Q: What does r²SCAN+rVV10 give for Sc2Se3 (space group Fddd)?
A: The volumetric mass density is 4.55 g cm⁻³, the energy relative to competing phases is -99 meV atom⁻¹ and the cohesive energy per atom is 5.28 eV per atom.
Experimentally, Sc2Se3 (Fddd) has a density of 4.55 g/cm³ (Sc2S3 type, orthorhombic, 298 K) and a cohesive energy of 4.91 eV per atom (heats of formation).

Q: What does DFT (r2SCAN) give for PbBi6O8(SO4)3 (space group P-1, #2)?
A: The volumetric mass density is 7.95 g cm⁻³, the energy relative to competing phases is 25 meV atom⁻¹ and the cohesive energy per atom is 4.14 eV per atom.

Q: What does DFT (r2SCAN) give for Pr2NiZn (space group P2_1/m, #11)?
A: The volumetric mass density is 6.93 g cm⁻³, the energy relative to competing phases is 17 meV atom⁻¹ and the Fermi-level density of states is 0.78 per eV per atom.

Q: What does DFT (r2SCAN) give for Hf16Ni31HgAl16 (space group Cm, #8)?
A: The volumetric mass density is 9.88 g cm⁻³.

Q: What does DFT (r2SCAN) give for Y2SnSb (space group Cmcm)?
A: The volumetric mass density is 6.02 g cm⁻³, the energy relative to competing phases is 13 meV atom⁻¹, the cohesive energy per atom is 4.62 eV per atom and the Fermi-level density of states is 0.35 per eV per atom.

Task: estimate the r²SCAN+rVV10 result for Rh9As8 (space group Fm-3m, #225).
Answer: volumetric mass density 8.14 g cm⁻³, cohesive energy per atom 4.83 eV per atom and Fermi-level density of states 0.748 per eV per atom

Task: estimate the r²SCAN+U result for Co2O3 (space group Fddd).
Answer: volumetric mass density 6.00 g cm⁻³
Experiment gives Co2O3 (phase not stated) a density of 5.18 g/cm³ (given as specific gravity).

Q: What does r²SCAN+rVV10 give for BaZn3O4 (space group P2/c)?
A: The volumetric mass density is 5.62 g cm⁻³ and the cohesive energy per atom is 4.25 eV per atom.